Calculated properties

When gaseous Cr(C11H11)2 (C11H11 has SMILES Cc1ccc(C)[c-]2cccc12) (from the crystal with space group Cc, 4 formula units per primitive cell) is calculated with rev-vdW-DF2, the dipole moment is 0.54 D and the average Cr–C bond length is 2.158 Å.
We ran harmonic transition-state theory on r2SCAN+rVV10//rev-vdW-DF2 on the reaction Ni(CH2CHCH2)(Cp)* → Ni(cyclo[CCHCHCHCH])(CH2CHCH2)* + H* on Si-terminated NiSi2(111) precovered with 5.2 CH2CHCH2 per nm² (1.15 nm² surface supercell) (remark: the same calculation in rev-vdW-DF2 missed its lab check on clean surfaces' barriers; the layer has a lower arrangement that the search missed; the saddle has no imaginary mode on a rigid slab; the surface itself rearranges; counts from the reactant's rearranged layer; the search may have missed a lower arrangement of the layer; a lower path may have been missed; may be too fast, as any rise to the separated fragments isn't counted) and found that its log10 of the reactive sticking coefficient at 300 °C, neglecting site blocking by the layer is -21.8.
We ran r2SCAN+rVV10 on rescaled rev-vdW-DF2 geometries on subsurface O (interstitial) at stepped Ru(10-15) (oxygen overlayer of 14.8 atoms/nm² (15 per cell), most loosely bound atom at its most stable interstitial site 2.15–4.3 Å deep, others left adsorbed) (remark: the same calculation in rev-vdW-DF2 missed its lab check on pure metals) and found that its ΔE vs. O(ads) is 2.76 eV.
When cadmium incorporated on the zinc sublattice in zincite (zinc monoxide) (most stable geometry for each charge state) is calculated with hybrid DFT (HSE06) (remark: not checked against measurements), the algebraically smallest eigenvalue of Pij, the elastic dipole tensor, in the 0 charge state (positive if the crystal expands) is 6.5 eV, the P2 (q = 0), elastic dipole tensor eigenvalue with P1 ≤ P2 ≤ P3 (positive for expansion) is 6.9 eV and the maximum eigenvalue of the elastic dipole tensor Pij for q = 0 (positive = expansive) is 6.9 eV.
When a cluster of 2 Zn atoms on α-cristobalite SiO2(101) terminated by 2.4 OSi(CH3)3 and 2.4 OH groups per square nanometer (lowest in energy among the heaped or upright isomers) is calculated with r2SCAN+rVV10 (remark: may include a change of the surface itself; an atom lies within the surface), the r_min(Zn-Zn) within the cluster is 2.79 Å, the min. distance to a surface hydrogen atom is 2.47 Å, the total Bader charge of the cluster is 0.12 e, the total Hirshfeld spin moment of the cluster is 0.0 Bohr magnetons and the adhesion energy relative to the free cluster frozen in its supported geometry (positive = bound) is 0.40 eV.
When a C atom (in C14H20HfO; bonded to 2 C and Hf, and to Mo of the surface) of reacted Hf(MeCp)2Me(OMe) (rearranged) on bare Mo(110) (coverage 0.65 per nm²) is calculated with PBEsol ΔSCF on r2SCAN+rVV10 geometries (remark: its lab check passed, but had no case like this; other products may be lower), the C 1s core-level binding energy (CLBE, Fermi-level reference, aligned to one measured peak) is 283.43 eV.
When Al on Y's site next to interstitial H in cubic Y2O3 (Ia-3) (charge +1, on the Y site with 6 O at 2.25 to 2.33 Å, atom: O with 1 H at 0.99 Å, 3 Y at 2.34 to 2.46 Å, 1 Al at 2.79 Å and 1 O at 2.79 Å, 1.0 Å from the defect) is calculated with r2SCAN ΔSCF (remark: such values missed their lab check), the change in oxygen 1s binding energy from its perfect-crystal value is 2.14 eV, the initial-state O 1s binding-energy shift with respect to the pristine crystal is 1.44 eV and the final-state contribution to the O 1s core-level shift relative to the perfect crystal is 0.70 eV.
When nickel incorporated on the titanium sublattice in anatase titanium(IV) oxide (I4_1/amd, No. 141) (total spin moment of 0 μB in the 0 charge state and 1 μB in the -1 charge state) is calculated with HISS (remark: the same atoms are lower as another defect; the host also self-traps holes; such values missed their lab check), the photon energy of vertical emission on hole capture at charge -1, if radiative is 0.26 eV and the vertical optical ionization energy, hole to the valence band, initial charge state 0 is 2.39 eV.